Computed values

## Sr₂RuPbC₂₄H₂₄Cl₈ [P-1, triclinic]
r2SCAN+rVV10 results
mass density: 2.61 g cm⁻³
decomposition energy ΔEd (compound minus competing phases): 78 meV per atom
atomization energy per atom: 4.88 eV/atom

## Rb₂(OH)I [P4mm, tetragonal]
r2SCAN+rVV10 results
mass density: 3.42 g cm⁻³
decomposition energy ΔEd (compound minus competing phases): 46 meV per atom
atomization energy per atom: 3.17 eV/atom

## intermetallic ReMn₂ [P6₃/mmc, hexagonal]
r2SCAN meta-GGA results
mass density: 13.12 g cm⁻³
atomization energy per atom: 4.62 eV/atom
D(EF): 0.849 per eV per atom

## ScMo₂B₄P [P-6m2, hexagonal]
r2SCAN meta-GGA results
mass density: 6.17 g cm⁻³
decomposition energy ΔEd (compound minus competing phases): 89 meV per atom
atomization energy per atom: 6.10 eV/atom
D(EF): 0.36 per eV per atom

## tantalum molybdenum gallium germanide Ta₈MoGa₂Ge [Cccm, orthorhombic]
r2SCAN meta-GGA results
mass density: 14.38 g cm⁻³
decomposition energy ΔEd (compound minus competing phases): 145 meV per atom
atomization energy per atom: 6.73 eV/atom
D(EF): 1.15 per eV per atom

## sodium zinc molybdenum nitride Na₆Zn₅Mo₁₁N₂₂ [P3m1, trigonal]
DFT (PBEsol) results
mass density: 6.51 g cm⁻³
decomposition energy ΔEd (compound minus competing phases): -5 meV per atom
D(EF): 0.28 per eV per atom

## ordered K₀.₆₂₅Na₀.₂₅Li₀.₁₂₅Si [P2₁2₁2₁, orthorhombic]
r2SCAN meta-GGA results
mass density: 1.73 g cm⁻³
decomposition energy ΔEd (compound minus competing phases): 5 meV per atom
atomization energy per atom: 2.98 eV/atom

## Er2CoB6 [P4/mbm]
r2SCAN meta-GGA results
mass density: 8.18 g cm⁻³
decomposition energy ΔEd (compound minus competing phases): 25 meV per atom
D(EF): 0.25 per eV per atom

## magnesium palladium oxide MgPdO₃ [R-3, rhombohedral]
r2SCAN meta-GGA results
mass density: 5.65 g cm⁻³
decomposition energy ΔEd (compound minus competing phases): 15 meV per atom
atomization energy per atom: 4.36 eV/atom

## AgBiP₂Se₆ [P312, trigonal]
r2SCAN meta-GGA results
mass density: 5.03 g cm⁻³
decomposition energy ΔEd (compound minus competing phases): -16 meV per atom
atomization energy per atom: 2.95 eV/atom

## tungsten oxide W₂O₃ [R-3c, rhombohedral]
r2SCAN+U results
mass density: 11.84 g cm⁻³

## rhenium gallium silicide ReGaSi [I4mm, tetragonal]
r2SCAN meta-GGA results
mass density: 11.55 g cm⁻³
atomization energy per atom: 5.29 eV/atom

## thallium ruthenium oxide Tl₂RuO₄ [Pnma, orthorhombic]
r2SCAN meta-GGA results
mass density: 7.08 g cm⁻³
decomposition energy ΔEd (compound minus competing phases): 86 meV per atom
atomization energy per atom: 4.01 eV/atom

## intermetallic Zr₂Ti₂Nb₅Pb [P4/mmm, tetragonal]
DFT (PBEsol) results
mass density: 8.40 g cm⁻³
D(EF): 1.13 per eV per atom

## vanadium fluoride VF₃ [Cmcm, orthorhombic]
r2SCAN meta-GGA results
mass density: 3.04 g cm⁻³
decomposition energy ΔEd (compound minus competing phases): 5 meV per atom
atomization energy per atom: 5.11 eV/atom
expt.: VF3 (R-3c): cohesive energy = 5.09 eV per atom (heats of formation); VF3 (rhombohedral, R-3c): density = 3360 kg/m³

## Cd₂Si₃Se₄S₄ [P-4, tetragonal]
r2SCAN meta-GGA results
mass density: 3.83 g cm⁻³
decomposition energy ΔEd (compound minus competing phases): 45 meV per atom
atomization energy per atom: 3.59 eV/atom

## W4Al3B4 [P42/nmc]
r2SCAN+rVV10 results
mass density: 11.51 g cm⁻³
decomposition energy ΔEd (compound minus competing phases): 22 meV per atom
atomization energy per atom: 6.68 eV/atom
D(EF): 0.21 per eV per atom

## Cd₂B₉N₉ [P-1, triclinic]
r2SCAN meta-GGA results
mass density: 3.31 g cm⁻³
decomposition energy ΔEd (compound minus competing phases): 26 meV per atom
atomization energy per atom: 6.26 eV/atom
D(EF): 0.05 per eV per atom

## sodium cobalt palladium oxide NaCoPdO₄ [Imma, orthorhombic]
r2SCAN meta-GGA results
mass density: 5.45 g cm⁻³
decomposition energy ΔEd (compound minus competing phases): 14 meV per atom
atomization energy per atom: 4.18 eV/atom

## Cs₃AgZnGaSb₃ [Pmn2₁, orthorhombic]
HSE06+D3 results
mass density: 5.93 g cm⁻³
decomposition energy ΔEd (compound minus competing phases): 12 meV per atom

## magnesium cobalt oxide Mg₁₇CoO₁₈ [P-3m1, trigonal]
r2SCAN+U results
mass density: 3.76 g cm⁻³
decomposition energy ΔEd (compound minus competing phases): 1 meV per atom

## AlSi4As [P3m1]
r2SCAN+rVV10 results
mass density: 2.82 g cm⁻³
decomposition energy ΔEd (compound minus competing phases): 71 meV per atom
atomization energy per atom: 4.48 eV/atom

## zirconium aluminum boride Zr₃AlB₅ [R32, rhombohedral]
r2SCAN meta-GGA results
mass density: 5.66 g cm⁻³
atomization energy per atom: 6.50 eV/atom
D(EF): 0.11 per eV per atom

## CaLaH3F2 [P-4m2]
DFT (PBEsol) results
mass density: 4.37 g cm⁻³
decomposition energy ΔEd (compound minus competing phases): 99 meV per atom